{"compound": "MoAl6O12", "space_group": "R-3", "method": "DFT-r2SCAN", "computed bandgap energy [eV]": 2.75}
{"compound": "Si9Ge3N16", "space_group": "P1", "system": "-1.5% biaxial strain parallel to (100), zero out-of-plane strain", "method": "HSE06@PBE", "computed bandgap energy [eV]": 5.62}
{"compound": "Al3In3N4As2", "space_group": "P3m1", "method": "DFT (LDA)", "computed bandgap energy [eV]": 0.00}
{"compound": "niningerite (magnesium sulphide)", "method": "HSEsol", "computed bandgap energy [eV]": 3.75}
{"compound": "gamma-tungstic oxide", "system": "+0.8% (001) biaxial strain", "expt.": "unstrained WO3 (P21/c): band gap = 2.7 eV (indirect)", "method": "DFT-PBEsol", "computed bandgap energy [eV]": 1.30}
{"compound": "GaCe3", "space_group": "Pm-3m", "system": "1.5 GPa", "method": "DFT-PBE", "computed bandgap energy [eV]": 0.00}
{"compound": "w-boron nitride", "system": "-0.75% (0001) biaxial strain", "expt.": "unstrained BN (hexagonal, P63/mmc): band gap = 5.9 eV (direct)", "method": "DFT-PBE", "computed bandgap energy [eV]": 5.15}
{"compound": "S (sulphur)", "space_group": "P3_221", "expt.": "S (native sulfur, Fddd): band gap = 2.6 eV (approximate)", "method": "DFT-r2SCAN", "remark": "doubtful: it relaxed to a cell whose proportions differ from the given one's by over 8%", "computed bandgap energy [eV]": 2.48}